Calculations on an ordered monolayer of the amine C12H27N (R-NH2 → RNH2*, R = dodecyl) on (-111) face of bare monoclinic HfO2 (2.29 molecules per nm², 1 per cell) with rev-vdW-DF2 yield a gauche defect count of the molecular tails of 0 per cell, a mean number of surface anchoring bonds of 1 per molecule and a bond distance between the adsorbate N and the surface Hf of 2.36 Å.
Calculations on an ordered monolayer of the thiol C12H26S (R-SH → RS* + ½ H2, R = dodecyl) on bare Au(111) (4.58 molecules per nm², 1 per cell) with rev-vdW-DF2 (remark: without the metal adatoms that real thiolates bind; without the herringbone reconstruction) yield a gauche defect count of the molecular tails of 0 per cell, a mean number of surface anchoring bonds of 2 per molecule and an average S(molecule)–Au(surface) bond distance of 2.49 Å.
With rev-vdW-DF2, we obtain for an ordered monolayer of the carboxylic acid C11H5F17O2 (R-COOH → RCOO* + ½ H2, R = 1H,1H,2H,2H-perfluorodecyl) on unmodified TiN (100) surface (3.2 molecules per nm², 2 per cell) a gauche defect count of the molecular tails of 0 per cell, a mean number of surface anchoring bonds of 2 per molecule and an average O(molecule)–Ti(surface) bond distance of 2.08 Å.
Calculations on an ordered monolayer of the sulfonic acid C4H10O3S (R-SO3H → RSO3* + H*, R = butyl, H* on a surface anion) on alpha-phase Al2O3 with a clean exposed (0001) plane (5.11 molecules per nm², 1 per cell) with rev-vdW-DF2 yield a gauche defect count of the molecular tails of 0 per cell, a mean number of surface anchoring bonds of 2 per molecule and an average O(molecule)–Al(surface) bond distance of 1.99 Å.
Calculations on an ordered monolayer of the carboxylic acid C11H5F17O2 (R-COOH → RCOO* + H*, R = 1H,1H,2H,2H-perfluorodecyl, H* on a surface anion) on bare Cu2O(111) (3.23 molecules per nm², 1 per cell) with rev-vdW-DF2 (remark: a non-stoichiometric surface may be more stable; includes a rearrangement of the surface) yield a gauche defect count of the molecular tails of 0 per cell, a mean number of surface anchoring bonds of 1 per molecule and a bond distance between the adsorbate O and the surface Cu of 1.86 Å.
Calculations on an ordered monolayer of the sulfonic acid C12H26O3S (R-SO3H → RSO3* + ½ H2, R = dodecyl) on (110) face of bare molybdenum (4.77 molecules per nm², 1 per cell) with rev-vdW-DF2 yield a gauche defect count of the molecular tails of 0 per cell, a mean number of surface anchoring bonds of 3 per molecule and an average O(molecule)–Mo(surface) bond distance of 2.25 Å.
Calculations on an ordered monolayer of the thiol C11H24S (R-SH → RS* + ½ H2, R = undecyl) on (110) face of bare tungsten (3.54 molecules per nm², 1 per cell) with rev-vdW-DF2 yield a gauche defect count of the molecular tails of 0 per cell, a mean number of surface anchoring bonds of 3 per molecule and an average S(molecule)–W(surface) bond distance of 2.49 Å.
Calculations on an ordered monolayer of the aminosilane C15H35NSi (O-H* + R-SiMe2(NMe2) → O-SiMe2R* + HNMe2, R = undecyl) on OH-terminated α-quartz SiO2(0001) with 9.7 geminal OH groups per nm² (3.25 molecules per nm², 2 per cell) with rev-vdW-DF2 yield a gauche defect count of the molecular tails of 0 per cell, a mean number of surface anchoring bonds of 1 per molecule and an average Si(molecule)–O(surface) bond distance of 1.69 Å.
Calculations on an ordered monolayer of the thiol C12H26S (R-SH → RS* + ½ H2, R = dodecyl) on (111) face of bare platinum (5 molecules per nm², 1 per cell) with rev-vdW-DF2 yield a gauche defect count of the molecular tails of 0 per cell, a mean number of surface anchoring bonds of 2 per molecule and an average S(molecule)–Pt(surface) bond distance of 2.33 Å.
With rev-vdW-DF2, we obtain for an ordered monolayer of the phosphonic acid C11H26NO3P (R-PO(OH)2 → RPO3H* + ½ H2, R = 11-aminoundecyl) on (111) face of bare copper (5.21 molecules per nm², 2 per cell) a gauche defect count of the molecular tails of 0 per cell, a mean number of surface anchoring bonds of 2.5 per molecule and an average O(molecule)–Cu(surface) bond distance of 2.08 Å.
With rev-vdW-DF2, we obtain for an ordered monolayer of the phosphonic acid C12H27O3P (R-PO(OH)2 → RPO3H* + ½ H2, R = dodecyl) on (111) face of bare silver (4.63 molecules per nm², 1 per cell) a gauche defect count of the molecular tails of 0 per cell, a mean number of surface anchoring bonds of 2 per molecule and an average O(molecule)–Ag(surface) bond distance of 2.25 Å.
Calculations on an ordered monolayer of the sulfonic acid C8H18O3S (R-SO3H → RSO3* + H*, R = octyl, H* on a surface anion) on (001) face of bare monoclinic WO3 (1.84 molecules per nm², 1 per cell) with rev-vdW-DF2 (remark: protons moved, so the layer isn't quite the equation's product) yield a gauche defect count of the molecular tails of 0 per cell, a mean number of surface anchoring bonds of 1 per molecule and a bond distance between the adsorbate O and the surface W of 2.24 Å.
Calculations on an ordered monolayer of the sulfonic acid C8H18O3S (R-SO3H → RSO3* + H*, R = octyl, H* on a surface anion) on bare anatase TiO2(101) (2.58 molecules per nm², 1 per cell) with rev-vdW-DF2 yield a gauche defect count of the molecular tails of 0 per cell, a mean number of surface anchoring bonds of 2 per molecule and an average O(molecule)–Ti(surface) bond distance of 2.09 Å.
Calculations on an ordered monolayer of the alkene C13H26 (Si-H* + R-CH=CH2 → Si-CH2CH2R*, R = undecyl) on Si(111), with one H on each top Si atom (3.91 molecules per nm², 2 per cell) with rev-vdW-DF2 yield a gauche defect count of the molecular tails of 0 per cell, a mean number of surface anchoring bonds of 1 per molecule and an average C(molecule)–Si(surface) bond distance of 1.92 Å.
With rev-vdW-DF2, we obtain for an ordered monolayer of the thiol C11H25NS (R-SH → RS* + ½ H2, R = 11-aminoundecyl) on (0001) face of bare ruthenium (5.29 molecules per nm², 1 per cell) a gauche defect count of the molecular tails of 0 per cell, a mean number of surface anchoring bonds of 3 per molecule and an average S(molecule)–Ru(surface) bond distance of 2.35 Å.
Calculations on an ordered monolayer of the silanetriol C18H40O3Si (O-H* + R-Si(OH)3 → O-Si(OH)2R* + H2O, R = octadecyl) on 4H-SiC(0001), with one OH on each top Si atom (4.88 molecules per nm², 2 per cell) with rev-vdW-DF2 (remark: on the hexagonally stacked one of this polytype's two terraces; the silanes aren't cross-linked) yield a gauche defect count of the molecular tails of 0 per cell, a mean number of surface anchoring bonds of 1 per molecule and an average Si(molecule)–O(surface) bond distance of 1.69 Å.
With rev-vdW-DF2, we obtain for an ordered monolayer of the amine C18H39N (R-NH2 → RNH2*, R = octadecyl) on (-111) face of bare monoclinic ZrO2 (4.51 molecules per nm², 2 per cell) a gauche defect count of the molecular tails of 0 per cell, a mean number of surface anchoring bonds of 1 per molecule and an average N(molecule)–Zr(surface) bond distance of 2.48 Å.
With rev-vdW-DF2, we obtain for an ordered monolayer of the thiol C12H26S (R-SH → RS* + ½ H2, R = dodecyl) on (111) face of bare rhodium (4.6 molecules per nm², 2 per cell) a gauche defect count of the molecular tails of 0 per cell, a mean number of surface anchoring bonds of 2.5 per molecule and an average S(molecule)–Rh(surface) bond distance of 2.40 Å.
Calculations on an ordered monolayer of the thiol C18H38S (R-SH → RS* + H*, R = octadecyl, H* on a surface anion) on bare rutile SnO2(110) (2.33 molecules per nm², 1 per cell) with rev-vdW-DF2 (remark: sensitive to the slab's thickness) yield a gauche defect count of the molecular tails of 0 per cell, a mean number of surface anchoring bonds of 1 per molecule and a bond distance between the adsorbate S and the surface Sn of 2.51 Å.
Calculations on an ordered monolayer of the carboxylic acid C13H26O2 (R-COOH → RCOO* + ½ H2, R = dodecyl) on (110) face of bare tantalum (3.72 molecules per nm², 2 per cell) with rev-vdW-DF2 (remark: a carboxylate has bent over, and binds through its carbon too) yield a gauche defect count of the molecular tails of 0 per cell, a mean number of surface anchoring bonds of 7.5 per molecule, an average O(molecule)–Ta(surface) bond distance of 2.18 Å and an average C(molecule)–Ta(surface) bond distance of 2.54 Å.
Calculations on an ordered monolayer of the silanetriol C8H20O3Si (O-H* + R-Si(OH)3 → O-Si(OH)2R* + H2O, R = octyl) on β-Si3N4(0001) substrate with 6.0 OH sites/nm² and 6.0 NH sites/nm² (2 molecules per nm², 1 per cell) with rev-vdW-DF2 (remark: the silanes aren't cross-linked) yield a gauche defect count of the molecular tails of 0 per cell, a mean number of surface anchoring bonds of 1 per molecule and a bond distance between the adsorbate Si and the surface O of 1.66 Å.